DFT results

- clean (100) surface of germanium with p(2×2) ordering of buckled dimers, surface Ge atom (bonded to 3 Ge, and to Al of the adsorbate; 0.3 Å below the adsorbate-free surface's top heavy atom) beside reacted AlEt3 (split into C4H10Al (on Ge) and C2H5 (on Ge)), surface concentration Γ = 0.78 nm⁻²: r2SCAN+rVV10 (remark: other products may be lower) smallest bond length d(Ge–Ge) 2.46 Å, longest Ge–Ge bond length 2.51 Å, d(Ge–Al_ads) 2.44 Å